Calculated properties

Within optB88-vdW//rev-vdW-DF2, the reaction Zr(MeCp)2* → Zr(MeCp)* + (MeCp)* on Al-terminated D023-ZrAl3(110) (remark: the same calculation in rev-vdW-DF2 missed its lab check) is found to have a forward barrier E$_{a}$,fwd, referenced to the adsorbed reactant of 0.73 eV.
the surface dissociation step C$_{2}$H$_{4}$(ad) → 2 CH$_{2}$(ad) on HfN(100), Hf/N termination was studied in optB88-vdW//rev-vdW-DF2 (remark: the same calculation in rev-vdW-DF2 missed its lab check), where its forward barrier E$_{a}$,fwd, referenced to the adsorbed reactant equals 1.57 eV and its transition-state energy referenced to the vapor-phase reactant equals 0.43 eV.
the reaction Ir(C2H4)2(acac)* → Ir(C2H4)2* + acac* on Ir(211) precovered with 6.6 CH3 per nm² (1.82 nm² cell, acac: acetylacetonate) was studied in rev-vdW-DF2 (remark: this method missed its lab check on clean surfaces' barriers; the barrier may be far too high, as the path may not begin at the reactant's lowest pose; DFT didn't follow the whole path), where its forward barrier E$_{a}$,fwd, referenced to the adsorbed reactant equals 0.83 eV.
ScCl$_{3}$* → ScCl$_{2}$* + Cl* on Al/Sc-terminated Al$_{3}$Sc(111) with 3.4 preadsorbed CH$_{3}$CH(CH$_{2}$)CH$_{3}$ per nm² (1.16 nm² surface supercell) was studied in r2SCAN+rVV10//rev-vdW-DF2 (remark: the same calculation in rev-vdW-DF2 missed its lab check on clean surfaces' barriers; the layer rearranges into a higher form than its reference, and a lower one may exist; the saddle has no imaginary mode on a rigid slab), where its forward barrier E$_{a}$,fwd, referenced to the adsorbed reactant equals 0.60 eV.
Within rev-vdW-DF2, Si(CH$_{3}$)$_{3}$* → Si(CH$_{3}$)$_{2}$* + CH$_{3}$* on Co(0001) (remark: this method missed its lab check) is found to have a forward barrier E$_{a}$,fwd, referenced to the adsorbed reactant of 0.39 eV.
the reaction Al(EtCp)I* → Al(EtCp)* + I* on Al-terminated Ni2Al3(10-11) was studied in RPBE//rev-vdW-DF2, where its forward barrier E$_{a}$,fwd, referenced to the adsorbed reactant equals 0.08 eV.
the reaction Al(C2H5)3* → Al(C2H5)2* + C2H5* on Al/Rh-terminated RhAl(110) precovered with 4.0 C2H5 per nm² (1.01 nm² cell) was studied in r2SCAN+rVV10//rev-vdW-DF2 (remark: the same calculation in rev-vdW-DF2 missed its lab check on clean surfaces' barriers; it may split as it lands; the barrier may be too high, as the path starts above the reactants' lowest state; the layer rearranges into a higher form than its reference, and a lower one may exist; the saddle is mainly another motion than the bond's breaking), where its forward barrier E$_{a}$,fwd, referenced to the adsorbed reactant equals 0.65 eV.
Within rev-vdW-DF2, the reaction Ru(cymene)(chd)* → Ru(cyclo[CH2CHCHCHCHCH])(cymene)* + H* on Ru(10-15) precovered with 0.6 cymene per nm² (1.69 nm² cell, chd: 1,3-cyclohexadiene, cymene: p-cymene) (remark: this method missed its lab check on clean surfaces' barriers; an adsorbate's ring lies on the surface, and has nearly left its metal; it may split as it lands; the barrier may be far too high, as the path may not begin at the reactant's lowest pose; the layer rearranges into a higher form than its reference, and a lower one may exist; the search may have missed a lower arrangement of the layer) is found to have a forward barrier E$_{a}$,fwd, referenced to the adsorbed reactant of 0.54 eV.
the elementary step SiHI$_{2}$* → SiI$_{2}$* + H* at the Si/Ti-terminated (0001) surface of Ti$_{5}$Si$_{3}$ was studied in r2SCAN+rVV10//rev-vdW-DF2 (remark: the same calculation in rev-vdW-DF2 missed its lab check; run without spin, with rev-vdW-DF2's change with spin added; the program warned about an electronic state), where its forward barrier E$_{a}$,fwd, referenced to the adsorbed reactant equals 0.49 eV.
SiH$_{2}$I$_{2}$* → SiHI$_{2}$* + H* on Ni/Si-terminated NiSi(111) with 8.6 preadsorbed CO per nm² (1.16 nm² surface supercell) was studied in RPBE//rev-vdW-DF2 (remark: the surface itself rearranges; it may split as it lands; the layer rearranges into a higher form than its reference, and a lower one may exist; the barrier may be too low, as DFT didn't follow the whole path; the reactant is unbound in this method, so this means little), where its forward barrier E$_{a}$,fwd, referenced to the adsorbed reactant equals 2.88 eV.
the reaction Cu(dmap)* → Cu* + dmap* on Al/Cu-terminated η2-CuAl(001) (axes b < c < a) (dmap: 1-dimethylamino-2-propoxide) was studied in RPBE//rev-vdW-DF2 (remark: the surface itself rearranges; DFT didn't follow the whole path), where its forward barrier E$_{a}$,fwd, referenced to the adsorbed reactant equals 0.64 eV.
Within optB88-vdW//rev-vdW-DF2, the reaction AlH3(N(CH3)3)* → AlH3* + N(CH3)3* on Rh(111) precovered with 11.9 Al per nm² (1.01 nm² cell) (remark: the same calculation in rev-vdW-DF2 missed its lab check on clean surfaces' barriers; the barrier may be too high, as the path starts above the reactants' lowest state; the saddle has no imaginary mode on a rigid slab; the surface itself rearranges; the layer rearranges into a higher form than its reference, and a lower one may exist; the search may have missed a lower arrangement of the layer; the saddle is mainly another motion than the bond's breaking; further bonds break past the saddle) is found to have a forward barrier E$_{a}$,fwd, referenced to the adsorbed reactant of 0.53 eV and a transition-state energy referenced to the vapor-phase reactant of -1.13 eV.
Within rev-vdW-DF2, the reaction MoCp2Cl2* → MoCp2Cl* + Cl* on Mo(110) precovered with 5.7 CH3 per nm² (1.75 nm² surface supercell) (remark: this method missed its lab check on clean surfaces' barriers; an adsorbed state may be short-lived) is found to have a forward barrier E$_{a}$,fwd, referenced to the adsorbed reactant of 0.52 eV.
the elementary step CH$_{2}$CHNCCH$_{2}$* → CH$_{2}$CNCCH$_{2}$* + H* at the Co/Si-terminated (110) surface of CoSi$_{2}$ was studied in r2SCAN+rVV10//rev-vdW-DF2 (remark: the same calculation in rev-vdW-DF2 missed its lab check; the surface itself rearranges), where its forward barrier E$_{a}$,fwd, referenced to the adsorbed reactant equals 0.80 eV.
Within rev-vdW-DF2, the reaction Cu(CH3C(O)CHC(CH2)O)(acac)* → Cu(acac)* + CH3C(O)CHC(CH2)O* on Al/Cu-terminated θ-CuAl2(101) (acac: acetylacetonate) (remark: this method missed its lab check; the saddle has no imaginary mode on a rigid slab; further bonds break past the saddle) is found to have a forward barrier E$_{a}$,fwd, referenced to the adsorbed reactant of 0.00 eV.
Within optB88-vdW//rev-vdW-DF2, the reaction SiH3N(CH3)2* → SiH2N(CH3)2* + H* on Si-terminated PtSi(011) (axes b < a < c) precovered with 3.8 N(CH3)2 per nm² (1.58 nm² surface supercell) (remark: the same calculation in rev-vdW-DF2 missed its lab check on clean surfaces' barriers) is found to have a forward barrier E$_{a}$,fwd, referenced to the adsorbed reactant of 0.38 eV.
the reaction cyclo[CH2CH2CH2CH2CH]* → cyclo[CH2CH2CH2CHCH]* + H* on Al-terminated NiAl(100) was studied in rev-vdW-DF2 (remark: this method missed its lab check), where its forward barrier E$_{a}$,fwd, referenced to the adsorbed reactant equals 0.92 eV.
the reaction Al(N(CH3)2)2(Cp)* → Al(N(CH3)2)(Cp)* + N(CH3)2* on Al/Ir-terminated IrAl(110) was studied in RPBE//rev-vdW-DF2 (remark: an adsorbate's ring lies on the surface, and has nearly left its metal), where its forward barrier E$_{a}$,fwd, referenced to the adsorbed reactant equals 1.09 eV.
the reaction Mo((CH3)3CN)2(NH2)* → Mo((CH3)3CN)2* + NH2* on Mo/N-terminated β-Mo2N(001) was studied in r2SCAN+rVV10//rev-vdW-DF2 (remark: the same calculation in rev-vdW-DF2 missed its lab check; the program warned about an electronic state), where its forward barrier E$_{a}$,fwd, referenced to the adsorbed reactant equals 0.56 eV.
Within r2SCAN+rVV10//rev-vdW-DF2, dissociation of adsorbed W(CH$_{3}$)$_{6}$ into adsorbed W(CH$_{3}$)$_{5}$ and CH$_{3}$ on the Si-terminated (112) surface of tetragonal WSi$_{2}$ carrying 3.2 N(CH$_{3}$)$_{2}$ per nm² (1.24 nm² surface supercell) (remark: the same calculation in rev-vdW-DF2 missed its lab check on clean surfaces' barriers) is found to have a forward barrier E$_{a}$,fwd, referenced to the adsorbed reactant of 0.36 eV, a transition-state energy referenced to the vapor-phase reactant of -0.29 eV and a transition-state energy relative to that on the clean surface, both referenced to the gas phase of 0.26 eV.
the surface reaction cyclo[CH(O)CH$_{2}$CH$_{2}$CHCHCH$_{2}$CH$_{2}$CH](ads) → cod(ads) + O(ads) on Pt(111) (cod: 1,5-cyclooctadiene) was studied in optB88-vdW//rev-vdW-DF2 (remark: the same calculation in rev-vdW-DF2 missed its lab check), where its forward barrier E$_{a}$,fwd, referenced to the adsorbed reactant equals 0.97 eV.
Within RPBE//rev-vdW-DF2, AlH(CH$_{3}$)$_{2}$* → Al(CH$_{3}$)$_{2}$* + H* on Al/Co-terminated CoAl(110) with 6.6 preadsorbed CH$_{3}$ per nm² (0.91 nm² surface supercell) (remark: the layer rearranges into a higher form than its reference, and a lower one may exist) is found to have a forward barrier E$_{a}$,fwd, referenced to the adsorbed reactant of 0.01 eV.
Si$_{3}$H$_{8}$* → SiH$_{3}$SiHSiH$_{3}$* + H* on Cl-precovered Co/Si-terminated CoSi(100) (8.5 Cl/nm²) (1.17 nm² surface supercell) was studied in optB88-vdW//rev-vdW-DF2 (remark: the same calculation in rev-vdW-DF2 missed its lab check on clean surfaces' barriers; the surface itself rearranges; it may split as it lands; the layer rearranges into a higher form than its reference, and a lower one may exist; the barrier may be too low, as DFT didn't follow the whole path), where its forward barrier E$_{a}$,fwd, referenced to the adsorbed reactant equals 1.76 eV.
Within rev-vdW-DF2, the reaction Ru(acac)2(CO)2* → Ru(CH3C(O)CC(CH3)O)(acac)(CO)2* + H* on Al-terminated RuAl(100) precovered with 22.3 Ru per nm² (1.61 nm² cell, acac: acetylacetonate) (remark: this method missed its lab check on clean surfaces' barriers; the program warned about an electronic state; the search may have missed a lower arrangement of the layer) is found to have a forward barrier E$_{a}$,fwd, referenced to the adsorbed reactant of 0.83 eV and a transition-state energy referenced to the vapor-phase reactant of -4.35 eV.